compound	space group	theory	inverse range of the screening [Å⁻¹]
ZnBeS₂ (zinc beryllium sulfide)	Pmc2₁	a fit to the RPA's screening (on r2SCAN's bands)	1.31
Li2Al2GeTe6	I-42d	a fit to the RPA's screening (on r2SCAN's bands)	1.12
Cs4MgS3	P-1	a fit to the RPA's screening (on r2SCAN's bands)	1.18
tungsten(IV) fluoride	Immm	a fit to the RPA's screening (on r2SCAN's bands)	1.40
Ba₉Hg₂Te₉ (barium mercury telluride)	I4/mmm	a fit to the RPA's screening (on r2SCAN's bands)	1.13
Sr₉Bi₄O₃ (strontium bismuth oxide)	I4mm	a fit to the RPA's screening (on r2SCAN's bands)	1.15
T2-Al₂MgC₂	-	a fit to the RPA's screening (on r2SCAN's bands)	1.33
Sr₃Mg₅Se₈ (strontium magnesium selenide)	R-3m	a fit to the RPA's screening (on r2SCAN's bands)	1.22
diarsenic pentoxide	Pnma	a fit to the RPA's screening (on r2SCAN's bands)	1.40
Zr2TeO6	P21/c	a fit to the RPA's screening (on r2SCAN's bands)	1.41
magnesium metastannate	P-31c	a fit to the RPA's screening (on r2SCAN's bands)	1.41
CaY₂Te₄ (calcium yttrium telluride)	Pnma	a fit to the RPA's screening (on r2SCAN's bands)	1.14
LiSr2Zn2GaN4	P21/m	a fit to the RPA's screening (on r2SCAN's bands)	1.36
Yb₂LuNbO₆ (ytterbium lutetium niobium oxide)	P2₁/c	a fit to the RPA's screening (on r2SCAN's bands)	1.38
PbBi6O8(SO4)3	P-1	a fit to the RPA's screening (on r2SCAN's bands)	1.34
Si₂AsH₄	R-3	a fit to the RPA's screening (on r2SCAN's bands)	0.90
HgZrO₃ (mercury zirconium oxide)	Pnma	a fit to the RPA's screening (on r2SCAN's bands)	1.42
V2W3O14	Cm	a fit to the RPA's screening (on r2SCAN's bands)	1.27
HfNa₂GeO₅	P4/nmm	a fit to the RPA's screening (on r2SCAN's bands)	1.36
K₃SbO	P1	a fit to the RPA's screening (on r2SCAN's bands)	1.06
Ba₂HoInTe₅ (barium holmium indium telluride)	Cmc2₁	a fit to the RPA's screening (on r2SCAN's bands)	1.16
Cs₂CaCdCl₆ (cesium calcium cadmium chloride)	Fm-3m	a fit to the RPA's screening (on r2SCAN's bands)	1.28
BaMgO₂ (barium magnesium oxide)	P3₁21	a fit to the RPA's screening (on r2SCAN's bands)	1.31
Cs₂Zn₃S₄ (cesium zinc sulfide)	Ibam	a fit to the RPA's screening (on r2SCAN's bands)	1.24
silicon ditelluride	P2₁/c	a fit to the RPA's screening (on r2SCAN's bands)	1.12
spinel CdY₂Se₄	-	a fit to the RPA's screening (on r2SCAN's bands)	1.20
ordered In₀.₅Al₀.₅Sb	P-4m2	a fit to the RPA's screening (on r2SCAN's bands)	1.12
arsenopyrite-type RuSbS	-	a fit to the RPA's screening (on r2SCAN's bands)	1.39
chalcopyrite MgSnAs2	I-42d	a fit to the RPA's screening (on r2SCAN's bands)	1.13
Hg3GaF6	R-3m	a fit to the RPA's screening (on r2SCAN's bands)	1.25
In₂GaAlP₄ (indium gallium aluminum phosphide)	P-42c	a fit to the RPA's screening (on r2SCAN's bands)	1.21
AlNaGeTe₄	I-4	a fit to the RPA's screening (on r2SCAN's bands)	1.10